Relaxed structures from a DFT study of these cases:
- the reaction Hf(THF)* + THF(g) → Hf(THF)2* at a top Hf atom (originally bonded to 6 F) on HfF4(100)
- the reaction Hf(THF)2* + 4 F* → Hf vacancy + HfF4(THF)2(g) at a top Hf atom (originally bonded to 6 F) on HfF4(100)
- the reaction Hf* + 4 F* → Hf vacancy + HfF4(g) at a top Hf atom (originally bonded to 6 F) on HfF4(100)
- the reaction Hf* + 4 F* + 2 THF(g) → Hf vacancy + HfF4(THF)2(g) at a top Hf atom (originally bonded to 6 F) on HfF4(100)
- the etch reaction HfF4(s) + 2 THF(g) → HfF4(THF)2(g) of bulk HfF4 (C2/c)
- a top Hf atom (originally bonded to 6 F) carrying 1 THF on HfF4(100)
- a top Hf atom (originally bonded to 6 F) carrying 2 THF on HfF4(100)

They can include metastable forms and reference structures, such as a clean host or a free molecule. Learned potentials proposed many of the starting structures, and made any amorphous part.

A slab (C8F128H16Hf32O2), relaxed in r2SCAN+rVV10 with the first 54 atoms held:
186
Lattice="12.5099 0 0 -3.1301 12.1119 0 0 0 32.5" pbc="T T F"
F 6.862 3.337 6
F -0.847 4.198 6.009
F -0.958 9.393 6
F 3.844 10.254 6.009
F 12.185 1.041 6.611
F 3.534 3.062 6.595
F 4.365 7.097 6.611
F 8.224 9.118 6.595
F 9.27 5.714 6.898
F 1.45 11.769 6.898
F 7.005 0.626 7.086
F -0.815 6.682 7.086
F 9.272 3.13 7.294
F 1.452 9.186 7.294
Hf 7.364 2.529 7.61
Hf 10.753 4.718 7.566
Hf -0.456 8.585 7.61
Hf 2.933 10.774 7.566
F 1.586 2.205 8.095
F 6.276 8.261 8.095
F 4.196 5.037 8.199
F 8.885 11.093 8.199
F 5.468 2.561 8.308
F 10.158 8.617 8.308
F 11.482 2.902 8.389
F 3.661 8.958 8.389
Hf -0.117 1.059 8.47
Hf 3.429 3.119 8.461
Hf 4.573 7.115 8.47
Hf 8.118 9.175 8.461
F 7.421 4.031 8.985
F -0.319 5.206 9.028
F -0.399 10.087 8.985
F 4.371 11.262 9.028
F 1.973 4.347 9.243
F 6.662 10.404 9.243
F 10.512 0.708 9.254
F 3.602 1.217 9.28
F 8.157 1.512 9.276
F 6.129 6.044 9.302
F 2.691 6.764 9.254
F 8.292 7.274 9.28
F 0.337 7.568 9.277
F -1.691 12.1 9.302
F 9.638 5.04 9.384
F 1.818 11.096 9.384
F 0.243 1.979 10.409
F 4.248 3.604 10.396
Hf 7.881 5.522 10.368
Hf 1.084 5.927 10.354
F 4.932 8.034 10.41
F 8.938 9.661 10.396
Hf 0.06 11.578 10.368
Hf 5.774 11.983 10.354
F 7.152 0.319 11.409
F 0.611 4.201 11.447
F 6.289 4.602 11.427
F 2.783 5.404 11.408
F -0.662 6.347 11.425
F -1.532 10.641 11.407
F 7.471 11.457 11.407
F 4.672 0.403 11.491
F 2.285 0.906 11.524
F 9.424 1.509 11.532
F 8.659 3.907 11.459
F 9.345 6.438 11.525
F 6.976 6.979 11.523
F 1.625 7.582 11.491
F 0.846 9.982 11.466
F 5.299 10.26 11.453
F 0.007 0.387 12.341
Hf 0.913 2.278 12.339
F 2.784 3.07 12.328
Hf 4.382 4.426 12.314
Hf 5.604 8.32 12.335
Hf 9.08 10.481 12.299
F 4.69 6.447 12.351
F 7.47 9.141 12.365
F 11.418 2.568 12.72
F 3.605 8.636 12.702
F 9.844 8.623 12.744
F 5.167 2.577 12.764
F -0.275 8.124 13.05
Hf 5.957 0.706 13.101
F 7.547 2.074 13.136
Hf 9.423 2.885 13.131
F 10.349 4.749 13.065
Hf 10.653 6.767 13.135
Hf 1.606 8.913 13.112
F 2.503 10.81 13.087
F 0.902 3.632 13.928
F 3.16 4.868 13.934
F 5.594 9.659 13.93
F -2.117 10.811 13.917
F 7.873 10.99 13.947
F 4.493 11.823 13.897
F 3.997 0.505 13.956
F 9.745 1 14.03
F 1.61 1.225 14.028
F 8.086 4.227 14.009
F 5.665 4.791 13.969
F -0.239 5.801 14.006
F 1.894 7.029 13.976
F 0.257 10.203 14.039
F 8.748 6.578 14.063
F 6.286 7.26 14.065
F 2.364 9.235 15.032
Hf 6.131 11.326 15.039
F 6.057 1.363 15.05
F 10.175 3.222 15.062
Hf 1.471 5.28 15.109
Hf 7.128 5.69 15.146
F -1.688 7.573 15.052
Hf -0.666 11.735 15.073
F 7.082 9.742 15.977
F 0.679 0.005 16.11
F 8.324 0.75 16.115
F 2.283 3.653 16.082
F 6.753 3.807 16.108
F 4.56 10.441 16.145
F -0.162 4.427 16.177
F 2.998 6.071 16.205
F 0.574 6.837 16.212
F -1.094 10.001 16.235
F 1.107 11.269 16.16
F 8.855 5.184 16.28
F 10.599 0.022 16.438
F 2.842 1.16 16.395
F 5.504 5.922 16.448
F 7.572 7.266 16.387
Hf 2.654 10.149 16.936
Hf 6.899 1.952 16.957
Hf 10.465 4.118 16.983
Hf -0.902 8.065 16.987
F 3.562 8.316 17.145
F 4.909 2.342 17.168
F 11.515 2.3 17.21
F 9.59 8.428 17.159
F 6.232 0.025 17.31
F 8.804 2.86 17.26
F 10.899 6.126 17.307
F 0.954 9.008 17.283
Hf 12.039 0.438 17.82
Hf 7.619 8.849 17.806
Hf 2.883 2.646 17.869
F 3.916 4.427 18.033
Hf 4.115 6.526 18.012
F 5.835 7.835 18.073
F 8.976 10.568 18.103
F 1.331 1.09 18.377
H 6.739 4.414 18.483
F 6.52 10.303 18.455
F 1.407 3.63 18.565
F 2.316 6.312 18.616
F 6.958 2.019 18.85
F 2.728 10.157 18.831
F 10.425 4.1 18.867
F -0.904 8.179 18.87
H 7.468 5.98 18.963
C 6.838 5.152 19.277
F 11.19 0.689 19.479
F 3.618 2.048 19.518
O 5.501 5.696 19.539
F 8.145 8.077 19.47
O 3.873 7.745 19.906
H 1.827 8.175 19.927
H 5.048 9.454 20.02
H 8.005 3.755 20.433
H 3.941 4.71 20.516
H 5.668 3.048 20.587
C 7.251 4.525 20.586
C 2.597 7.903 20.64
H 5.832 7.948 20.557
C 4.914 8.53 20.582
C 4.944 5.067 20.75
C 5.925 3.971 21.106
H 2.362 6.93 21.074
H 7.654 5.291 21.253
H 2.684 9.953 21.273
H 4.891 5.853 21.505
C 2.874 8.962 21.685
C 4.363 8.784 21.966
H 5.933 3.78 22.179
H 4.825 9.659 22.422
H 4.535 7.925 22.621
H 2.248 8.821 22.566

A slab (C8F128H16Hf32O2), relaxed in r2SCAN+rVV10 with the first 54 atoms held:
186
Lattice="12.5099 0 0 -3.1301 12.1119 0 0 0 32.5" pbc="T T F"
F 6.862 3.337 6
F -0.847 4.198 6.009
F -0.958 9.393 6
F 3.844 10.254 6.009
F 12.185 1.041 6.611
F 3.534 3.062 6.595
F 4.365 7.097 6.611
F 8.224 9.118 6.595
F 9.27 5.714 6.898
F 1.45 11.769 6.898
F 7.005 0.626 7.086
F -0.815 6.682 7.086
F 9.272 3.13 7.294
F 1.452 9.186 7.294
Hf 7.364 2.529 7.61
Hf 10.753 4.718 7.566
Hf -0.456 8.585 7.61
Hf 2.933 10.774 7.566
F 1.586 2.205 8.095
F 6.276 8.261 8.095
F 4.196 5.037 8.199
F 8.885 11.093 8.199
F 5.468 2.561 8.308
F 10.158 8.617 8.308
F 11.482 2.902 8.389
F 3.661 8.958 8.389
Hf -0.117 1.059 8.47
Hf 3.429 3.119 8.461
Hf 4.573 7.115 8.47
Hf 8.118 9.175 8.461
F 7.421 4.031 8.985
F -0.319 5.206 9.028
F -0.399 10.087 8.985
F 4.371 11.262 9.028
F 1.973 4.347 9.243
F 6.662 10.404 9.243
F 10.512 0.708 9.254
F 3.602 1.217 9.28
F 8.157 1.512 9.276
F 6.129 6.044 9.302
F 2.691 6.764 9.254
F 8.292 7.274 9.28
F 0.337 7.568 9.277
F -1.691 12.1 9.302
F 9.638 5.04 9.384
F 1.818 11.096 9.384
F 0.243 1.979 10.409
F 4.248 3.604 10.396
Hf 7.881 5.522 10.368
Hf 1.084 5.927 10.354
F 4.932 8.034 10.41
F 8.938 9.661 10.396
Hf 0.06 11.578 10.368
Hf 5.774 11.983 10.354
F 7.152 0.321 11.41
F 0.61 4.202 11.449
F 6.29 4.602 11.428
F 2.783 5.405 11.406
F -0.663 6.348 11.424
F -1.532 10.64 11.407
F 7.471 11.457 11.406
F 4.672 0.404 11.492
F 2.284 0.904 11.525
F 9.423 1.508 11.533
F 8.66 3.906 11.458
F 9.344 6.438 11.525
F 6.976 6.978 11.524
F 1.625 7.582 11.49
F 0.846 9.983 11.467
F 5.299 10.26 11.453
F 0.007 0.387 12.341
Hf 0.913 2.278 12.339
F 2.784 3.068 12.323
Hf 4.382 4.426 12.312
Hf 5.604 8.32 12.335
Hf 9.08 10.481 12.3
F 4.69 6.447 12.351
F 7.469 9.141 12.365
F 11.418 2.568 12.721
F 3.604 8.637 12.7
F 9.843 8.623 12.745
F 5.166 2.577 12.767
F -0.276 8.126 13.049
Hf 5.957 0.706 13.103
F 7.546 2.074 13.141
Hf 9.423 2.885 13.131
F 10.35 4.749 13.066
Hf 10.654 6.767 13.134
Hf 1.606 8.913 13.112
F 2.503 10.81 13.088
F 0.905 3.63 13.93
F 3.158 4.862 13.929
F 5.592 9.659 13.93
F -2.117 10.811 13.917
F 7.872 10.991 13.945
F 4.495 11.823 13.895
F 3.996 0.505 13.956
F 9.745 1.001 14.031
F 1.611 1.225 14.028
F 8.086 4.23 14.005
F 5.664 4.792 13.97
F -0.236 5.8 14.001
F 1.895 7.03 13.972
F 0.257 10.202 14.042
F 8.75 6.579 14.064
F 6.286 7.259 14.065
F 2.364 9.238 15.033
Hf 6.13 11.326 15.039
F 6.054 1.354 15.056
F 10.172 3.221 15.063
Hf 1.473 5.282 15.107
Hf 7.129 5.688 15.144
F -1.685 7.57 15.051
Hf -0.666 11.735 15.074
F 7.083 9.74 15.971
F 0.68 0.007 16.11
F 8.322 0.751 16.118
F 2.283 3.662 16.093
F 6.757 3.801 16.103
F 4.556 10.449 16.146
F -0.163 4.426 16.174
F 3.02 6.077 16.175
F 0.576 6.833 16.208
F -1.096 10 16.236
F 1.107 11.273 16.163
F 8.855 5.183 16.281
F 10.6 0.023 16.436
F 2.842 1.164 16.395
F 7.573 7.267 16.384
F 5.511 5.916 16.455
Hf 2.65 10.149 16.94
Hf 6.898 1.952 16.961
Hf 10.465 4.117 16.983
Hf -0.9 8.063 16.986
F 3.579 8.327 17.138
F 11.516 2.299 17.21
F 4.908 2.352 17.17
F 9.59 8.423 17.157
F 6.231 0.023 17.327
F 8.803 2.859 17.264
F 10.902 6.125 17.308
F 0.954 9.005 17.271
Hf 12.038 0.435 17.82
Hf 7.622 8.847 17.802
Hf 2.882 2.646 17.874
F 3.905 4.436 18.049
Hf 4.108 6.529 18
F 5.837 7.832 18.073
F 8.982 10.566 18.099
F 1.33 1.092 18.376
F 6.524 10.313 18.433
H 6.731 4.427 18.482
F 2.283 6.341 18.54
F 1.41 3.63 18.582
F 2.704 10.136 18.837
F 6.955 2.027 18.853
F 10.429 4.1 18.867
F -0.907 8.184 18.868
H 7.465 5.993 18.953
C 6.836 5.168 19.273
F 11.191 0.685 19.48
F 3.622 2.046 19.519
O 5.502 5.715 19.541
F 8.14 8.095 19.475
H 5.091 9.352 19.719
O 3.821 7.715 19.907
H 1.844 8.291 20.209
H 8.01 3.773 20.426
H 3.948 4.722 20.521
C 4.778 8.666 20.496
H 5.674 3.067 20.594
C 7.257 4.544 20.581
C 2.593 7.692 20.725
C 4.95 5.087 20.752
H 2.255 6.662 20.785
H 5.636 8.084 20.842
C 5.933 3.992 21.109
H 7.663 5.312 21.243
H 3.513 10.233 21.237
H 4.896 5.873 21.508
C 4.026 9.351 21.62
C 3.013 8.294 22.046
H 5.946 3.805 22.183
H 4.698 9.656 22.421
H 2.159 8.708 22.581
H 3.482 7.539 22.683

A slab (C8F128H16Hf32O2), relaxed in r2SCAN+rVV10 with the first 54 atoms held:
186
Lattice="12.5099 0 0 -3.1301 12.1119 0 0 0 32.5" pbc="T T F"
F 6.862 3.337 6
F -0.847 4.198 6.009
F -0.958 9.393 6
F 3.844 10.254 6.009
F 12.185 1.041 6.611
F 3.534 3.062 6.595
F 4.365 7.097 6.611
F 8.224 9.118 6.595
F 9.27 5.714 6.898
F 1.45 11.769 6.898
F 7.005 0.626 7.086
F -0.815 6.682 7.086
F 9.272 3.13 7.294
F 1.452 9.186 7.294
Hf 7.364 2.529 7.61
Hf 10.753 4.718 7.566
Hf -0.456 8.585 7.61
Hf 2.933 10.774 7.566
F 1.586 2.205 8.095
F 6.276 8.261 8.095
F 4.196 5.037 8.199
F 8.885 11.093 8.199
F 5.468 2.561 8.308
F 10.158 8.617 8.308
F 11.482 2.902 8.389
F 3.661 8.958 8.389
Hf -0.117 1.059 8.47
Hf 3.429 3.119 8.461
Hf 4.573 7.115 8.47
Hf 8.118 9.175 8.461
F 7.421 4.031 8.985
F -0.319 5.206 9.028
F -0.399 10.087 8.985
F 4.371 11.262 9.028
F 1.973 4.347 9.243
F 6.662 10.404 9.243
F 10.512 0.708 9.254
F 3.602 1.217 9.28
F 8.157 1.512 9.276
F 6.129 6.044 9.302
F 2.691 6.764 9.254
F 8.292 7.274 9.28
F 0.337 7.568 9.277
F -1.691 12.1 9.302
F 9.638 5.04 9.384
F 1.818 11.096 9.384
F 0.243 1.979 10.409
F 4.248 3.604 10.396
Hf 7.881 5.522 10.368
Hf 1.084 5.927 10.354
F 4.932 8.034 10.41
F 8.938 9.661 10.396
Hf 0.06 11.578 10.368
Hf 5.774 11.983 10.354
F 7.153 0.325 11.411
F 6.291 4.6 11.428
F 2.783 5.405 11.406
F -0.664 6.348 11.422
F -1.532 10.64 11.407
F 7.471 11.457 11.406
F 4.673 0.405 11.492
F 2.284 0.903 11.526
F 9.422 1.507 11.535
F 8.663 3.902 11.452
F 0.61 4.202 11.451
F 9.343 6.435 11.528
F 6.976 6.979 11.523
F 1.625 7.581 11.493
F 0.847 9.985 11.471
F 5.298 10.261 11.454
F 0.008 0.386 12.34
Hf 0.913 2.277 12.339
F 2.783 3.067 12.321
Hf 4.382 4.426 12.311
Hf 5.604 8.322 12.335
Hf 9.08 10.481 12.3
F 4.689 6.448 12.35
F 7.469 9.141 12.365
F 11.418 2.566 12.725
F 3.604 8.638 12.701
F 9.845 8.623 12.743
F 5.164 2.577 12.773
F -0.274 8.126 13.044
Hf 5.955 0.706 13.105
Hf 9.422 2.886 13.127
F 10.356 4.749 13.065
Hf 10.658 6.769 13.133
Hf 1.608 8.913 13.116
F 2.502 10.811 13.093
F 7.544 2.077 13.154
F 0.905 3.63 13.931
F 3.155 4.86 13.925
F 5.59 9.657 13.932
F -2.116 10.808 13.918
F 7.869 10.995 13.943
F 4.498 11.823 13.885
F 3.989 0.499 13.953
F 9.744 1.004 14.034
F 1.608 1.223 14.03
F 8.088 4.248 13.978
F 5.662 4.794 13.966
F -0.231 5.802 14
F 1.897 7.031 13.977
F 8.76 6.586 14.068
F 6.289 7.258 14.06
F 0.257 10.194 14.052
F 2.366 9.238 15.039
Hf 6.125 11.332 15.037
F 6.044 1.329 15.064
F 10.156 3.222 15.063
Hf 1.474 5.28 15.107
Hf 7.134 5.688 15.133
F -1.675 7.576 15.052
Hf -0.666 11.731 15.077
F 7.08 9.749 15.968
F 0.674 0.003 16.108
F 8.31 0.754 16.12
F 2.28 3.661 16.096
F 6.769 3.781 16.067
F 4.55 10.457 16.145
F -0.171 4.425 16.167
F 3.039 6.064 16.163
F 0.584 6.83 16.214
F -1.094 10.002 16.246
F 1.114 11.273 16.17
F 8.849 5.179 16.28
F 10.59 0.029 16.435
F 2.835 1.157 16.398
F 5.523 5.895 16.446
F 7.574 7.275 16.37
Hf 6.88 1.954 16.968
Hf 10.461 4.113 16.982
Hf -0.896 8.06 16.989
Hf 2.656 10.143 16.952
F 4.888 2.376 17.14
F 3.589 8.316 17.127
F 11.514 2.3 17.204
F 9.592 8.42 17.164
F 8.798 2.853 17.279
F 10.897 6.123 17.3
F 0.956 9.005 17.282
F 6.228 0.025 17.367
Hf 12.031 0.437 17.816
Hf 7.62 8.856 17.794
Hf 2.868 2.639 17.877
Hf 4.126 6.514 17.983
F 3.874 4.436 18.089
F 5.836 7.839 18.053
F 8.976 10.568 18.091
F 1.323 1.084 18.378
H 6.971 4.413 18.432
F 6.514 10.315 18.428
F 2.289 6.376 18.508
F 1.388 3.616 18.58
H 7.507 6.097 18.648
F 2.748 10.093 18.849
F 6.887 2.115 18.858
F 10.438 4.104 18.866
F -0.905 8.168 18.872
C 7.02 5.253 19.12
O 5.651 5.656 19.424
F 11.179 0.685 19.473
F 3.625 2.006 19.5
F 8.133 8.131 19.482
H 5.115 9.293 19.768
O 3.893 7.613 19.925
H 5.046 3.824 20.214
H 1.943 8.238 20.304
H 8.07 3.858 20.381
C 7.644 4.856 20.458
C 4.857 8.559 20.522
C 5.252 4.837 20.565
H 8.436 5.549 20.737
H 2.302 6.558 20.753
C 2.678 7.576 20.762
H 5.74 7.979 20.795
H 4.349 5.284 20.978
H 3.604 10.063 21.406
C 6.472 4.896 21.458
C 4.14 9.163 21.713
H 6.478 5.829 22.026
C 3.151 8.072 22.106
H 6.493 4.064 22.16
H 4.838 9.426 22.506
H 3.654 7.271 22.656
H 2.321 8.437 22.711

A slab (C8F128H16Hf32O2), relaxed in r2SCAN+rVV10 with the first 54 atoms held:
186
Lattice="12.5099 0 0 -3.1301 12.1119 0 0 0 32.5" pbc="T T F"
F 6.862 3.337 6
F -0.847 4.198 6.009
F -0.958 9.393 6
F 3.844 10.254 6.009
F 12.185 1.041 6.611
F 3.534 3.062 6.595
F 4.365 7.097 6.611
F 8.224 9.118 6.595
F 9.27 5.714 6.898
F 1.45 11.769 6.898
F 7.005 0.626 7.086
F -0.815 6.682 7.086
F 9.272 3.13 7.294
F 1.452 9.186 7.294
Hf 7.364 2.529 7.61
Hf 10.753 4.718 7.566
Hf -0.456 8.585 7.61
Hf 2.933 10.774 7.566
F 1.586 2.205 8.095
F 6.276 8.261 8.095
F 4.196 5.037 8.199
F 8.885 11.093 8.199
F 5.468 2.561 8.308
F 10.158 8.617 8.308
F 11.482 2.902 8.389
F 3.661 8.958 8.389
Hf -0.117 1.059 8.47
Hf 3.429 3.119 8.461
Hf 4.573 7.115 8.47
Hf 8.118 9.175 8.461
F 7.421 4.031 8.985
F -0.319 5.206 9.028
F -0.399 10.087 8.985
F 4.371 11.262 9.028
F 1.973 4.347 9.243
F 6.662 10.404 9.243
F 10.512 0.708 9.254
F 3.602 1.217 9.28
F 8.157 1.512 9.276
F 6.129 6.044 9.302
F 2.691 6.764 9.254
F 8.292 7.274 9.28
F 0.337 7.568 9.277
F -1.691 12.1 9.302
F 9.638 5.04 9.384
F 1.818 11.096 9.384
F 0.243 1.979 10.409
F 4.248 3.604 10.396
Hf 7.881 5.522 10.368
Hf 1.084 5.927 10.354
F 4.932 8.034 10.41
F 8.938 9.661 10.396
Hf 0.06 11.578 10.368
Hf 5.774 11.983 10.354
F 7.144 0.35 11.399
F 8.643 3.858 11.385
F 2.801 5.405 11.417
F -0.666 6.307 11.403
F 6.962 7.031 11.411
F -1.52 10.642 11.409
F 7.487 11.476 11.39
F 4.68 0.395 11.485
F 2.293 0.929 11.514
F 0.632 4.193 11.455
F 6.274 4.633 11.466
F 1.66 7.566 11.496
F 0.867 10 11.494
F 5.301 10.274 11.466
F 9.397 1.496 11.559
F 9.294 6.431 11.583
F 0.03 0.38 12.337
Hf 0.902 2.275 12.344
Hf 4.372 4.426 12.341
Hf 5.623 8.314 12.329
F 7.468 9.175 12.334
Hf 9.085 10.483 12.289
F 2.779 3.083 12.388
F 4.698 6.455 12.43
F 11.406 2.537 12.736
F 3.609 8.64 12.699
F 9.828 8.621 12.728
F 5.157 2.563 12.788
F -0.257 8.111 12.911
F 10.405 4.732 12.951
Hf 5.961 0.69 13.097
Hf 9.393 2.93 13.105
Hf 10.662 6.78 13.136
Hf 1.617 8.894 13.127
F 7.527 2.104 13.231
F 2.493 10.801 13.151
F 8.064 4.451 13.771
F 6.618 7.188 13.849
F 4.567 11.794 13.787
F 3.941 0.451 13.889
F 0.852 3.65 13.938
F -2.103 10.799 13.923
F 7.873 11.017 13.923
F 1.604 1.238 14.038
F 5.58 4.759 14.04
F 3.118 4.903 13.994
F 1.832 7.008 14.032
F 5.623 9.585 13.968
F 9.754 1.052 14.059
F -0.314 5.805 14.103
F 0.248 10.096 14.126
F 9.014 6.559 14.311
F 10.066 3.326 15.039
F -1.503 7.842 14.953
Hf 6.134 11.343 15.006
F 5.997 1.11 15.078
Hf 1.415 5.249 15.139
F 2.42 9.169 15.053
Hf -0.65 11.719 15.065
Hf 7.074 5.665 15.171
F 6.951 3.457 15.652
F 5.136 6.688 15.729
F 7.118 9.791 15.972
F 0.663 0.062 16.075
F 8.298 0.735 16.092
F 2.254 3.588 16.067
F 4.566 10.449 16.119
F 1.197 11.237 16.126
F -0.186 4.397 16.234
F 0.541 6.798 16.276
F 10.572 0.059 16.426
F 2.889 1.095 16.408
F 8.69 5.105 16.378
F 7.521 7.297 16.381
F -1.073 10.125 16.37
F 2.826 5.986 16.491
Hf 6.866 1.935 16.936
Hf -0.922 8.114 16.92
Hf 2.705 10.097 16.948
F 4.875 2.476 16.998
Hf 10.385 4.138 16.982
F 9.583 8.508 17.018
F 6.193 5.187 17.084
F 10.77 6.177 17.071
F 11.448 2.333 17.218
F 3.672 8.265 17.227
F 8.806 2.802 17.341
F 0.964 8.977 17.254
F 6.261 0.005 17.424
Hf 4.552 6.335 17.664
Hf 12.022 0.477 17.775
Hf 2.894 2.605 17.837
Hf 7.654 8.871 17.78
F 3.832 4.455 18.1
F 8.935 10.612 18.057
F 1.316 1.148 18.331
F 5.957 7.696 18.253
F 6.439 10.212 18.441
H 1.471 6.922 18.54
F 1.474 3.643 18.615
F 6.761 2.308 18.796
F -0.953 8.047 18.815
F 10.449 4.256 18.863
H 7.621 5.477 18.946
F 2.675 10.073 18.851
F 3.693 1.861 19.389
O 3.354 6.864 19.411
F 8.387 8.274 19.43
F 11.218 0.7 19.463
C 1.888 6.693 19.517
O 5.632 5.495 19.568
H 1.713 5.645 19.758
C 7.065 5.647 19.867
H 5.018 3.567 20.064
H 3.996 8.732 20.066
H 7.216 6.668 20.204
H 1.246 8.632 20.189
H 7.624 3.672 20.533
C 5.056 4.55 20.528
C 3.836 7.744 20.494
C 1.467 7.653 20.61
H 4.049 4.894 20.76
H 4.775 7.321 20.843
C 7.364 4.641 20.959
H 0.582 7.29 21.128
C 2.708 7.722 21.499
H 8.184 4.981 21.589
C 6.024 4.557 21.688
H 2.781 6.838 22.139
H 2.724 8.61 22.13
H 5.921 3.659 22.297
H 5.87 5.433 22.325

A molecule (C8F4H16HfO2), relaxed in r2SCAN+rVV10:
31
C8F4H16HfO2
Hf 0.778 1.519 -0.684
F 0.099 2.776 -1.966
F -0.241 2.075 0.881
F 2.494 2.304 -0.334
F 1.327 0.042 -1.829
O -1.207 0.417 -1.002
C -1.425 -0.611 -2.011
C -2.923 -0.829 -2.006
C -3.441 0.586 -1.753
C -2.462 1.11 -0.718
H -1.065 -0.232 -2.97
H -0.829 -1.474 -1.726
H -3.21 -1.494 -1.188
H -3.278 -1.258 -2.942
H -4.469 0.615 -1.393
H -3.379 1.179 -2.667
H -2.274 2.18 -0.782
H -2.748 0.854 0.303
O 1.393 -0.063 0.855
C 2.587 -0.871 0.617
C 3.158 -1.143 1.997
C 1.91 -1.128 2.878
C 1.13 0.025 2.284
H 2.265 -1.779 0.105
H 3.249 -0.306 -0.036
H 3.704 -2.085 2.034
H 3.837 -0.34 2.292
H 2.128 -0.975 3.934
H 1.353 -2.062 2.771
H 1.487 0.994 2.64
H 0.052 -0.025 2.417

A molecule (C8F4H16HfO2), relaxed in r2SCAN+rVV10:
31
C8F4H16HfO2
Hf 0.617 -1.871 1.055
F -0.6 -2.306 2.469
F 1.989 -3.168 1.331
F 1.486 -0.316 1.859
F -0.372 -2.617 -0.448
O 1.792 -1.044 -0.753
C 2.945 -0.184 -0.599
C 2.423 1.204 -0.95
C 1.252 0.925 -1.925
C 1.172 -0.6 -1.982
H 3.706 -0.53 -1.306
H 3.301 -0.288 0.42
H 2.063 1.697 -0.047
H 3.201 1.825 -1.393
H 0.323 1.342 -1.538
H 1.424 1.346 -2.915
H 1.759 -1.008 -2.811
H 0.172 -1.02 -2.008
O -0.921 -0.185 0.595
C -1.08 0.946 1.509
C -2.576 1.088 1.702
C -3.116 0.642 0.345
C -2.223 -0.54 0.032
H -0.524 0.723 2.415
H -0.641 1.822 1.023
H -2.859 2.106 1.97
H -2.919 0.412 2.487
H -2.985 1.432 -0.398
H -4.168 0.361 0.368
H -2.562 -1.455 0.522
H -2.078 -0.739 -1.027
